Computed values

Au2Ag7 (No. 189), (10-10) surface, 6.9 Å film; HSE12s; computed energy gap: 0.00 eV
TaGeSb (No. 129), (100) surface, 9.3 Å film; HISS+SOC; computed energy gap: 0.00 eV